DFT results

Formula; Symmetry; System; Theory; Remark; Result; observed
CoFe; R-3m; at 7.5 GPa; r2SCAN; -; total magnetic moment per atom 2.24 μB per atom; CoFe (CsCl type (B2), Pm-3m) at ambient pressure: saturation moment per atom = 2.35 μB (atomically ordered)
Zr6TiGeO16; C2; -2.4% biaxial strain in the (001) plane; SevenNet-l3i5+D3(BJ) (machine-learned potential); -; mean atomic volume 11.1 Å³ per atom; -
InGaAl2N4; Pm; -; MACE-MPA-0 (machine-learned potential); -; mean atomic volume 12.2 Å³ per atom; -
Co2FeTl; Fm-3m; on the lattice of Co2FeAl; LDA; -; "mean carrier speed at the Fermi energy 2.955 10⁵ m/s; max. atomic spin moment ms 2.596 Bohr magnetons"; -
fluorite cadmium fluoride; Fm-3m; -; PBEsol; -; εs 8.1; static permittivity = 8.3 (fluorite)
LiLaSb2O7; I-4m2; -; PBEsol; -; computed lowest direct bandgap 0.315 eV; -
GeTe3O; Cm; -; PBE; doubtful: it includes the strain energy of another functional's geometry; E_f -0.19 eV/atom; -
OsFe3B4; Pm; -; PBE; -; mean atomic volume 8.6 Å³ per atom; -